| Crystal | Space group | System | Method | Remark | Result |
|---|---|---|---|---|---|
| IrO2 | Pa-3 | Br substituting for O, 6.25% Br | r2SCAN meta-GGA | - | DOS within ~0.4 eV of EF 0.626 states/eV per atom |
| Sc₂HfIr₃ | P4/mmm, no. 123 | (110) surface plane, 8.8 Å film | r2SCAN meta-GGA | - | average nearest-neighbor distance 2.718 angstrom; geometric slab thickness excluding atomic radii 6.957 angstrom; minimum interatomic distance 2.628 angstrom |
| Ag₄BC₂₃F₂₀ | Imm2, no. 44 | - | DFT-LDA | - | largest atomic spin magnetic moment 0.251 μB |
| ZrTa2Ir2Ga2 | R-3m | (10-11) surface, 7.4 Å film | HSE06 hybrid DFT | doubtful: it includes the strain energy of another functional's geometry | surface energy 2.39 J m-2 |
| Cd₃ZnS₄ | R3m, no. 160 | neutral vacant Cd site (site 1 of 3), 32-atom cell, from the pure elements | DFT-LDA | doubtful: it includes the strain energy of another functional's geometry | defect formation energy 4.09 eV |
| Zr₂Ni₂Sn | P4₂/mnm, no. 136 | (100) surface plane, 10.5 Å film | HSEsol | doubtful: it includes the strain energy of another functional's geometry | surface energy 2.18 J m-2 |
| Ta3W3Mo | R3m | Re substituting for Mo, 1 in 4 | TM | doubtful: it includes the strain energy of another functional's geometry | substitution energy -0.41 eV |
| Mg₆ZnAl | P6̄m2, no. 187 | - | SG4 | - | DOS within ~0.4 eV of EF 0.381 states/eV per atom |
| In₅Al₃P₅As₃ | P3m1, no. 156 | substitutional Se on the As site (site 1 of 3), 1 in 9 | PET-MAD-S 1.6+D3(BJ) (machine-learned potential) | - | substitution energy -0.57 eV |
| Rb3NbSeSTe2 | Cm | - | GGA-PBEsol | - | longitudinal sound velocity vl (polycrystalline) 2.213 km/s; polycrystalline transverse sound velocity 1.044 km/s; elastic-constant Debye temperature TD 104.1 K |
| In₃BiTe₄ | I4/mmm, no. 139 | - | GGA-PBEsol | - | elastic stiffness constant C33 68.50 GPa; elastic stiffness constant C44 8.60 GPa; Voigt-Reuss-Hill Poisson ratio ν_VRH 0.366; longitudinal sound velocity vl (polycrystalline) 2.957 km/s; polycrystalline transverse sound velocity 1.358 km/s; elastic-constant Debye temperature TD 145.7 K |
| CaIr2O6 | P-31m | (10-11) surface, 6.6 Å film | r2SCAN meta-GGA | doubtful | average nearest-neighbor distance 1.933 angstrom; geometric slab thickness excluding atomic radii 5.466 angstrom; minimum interatomic distance 1.790 angstrom |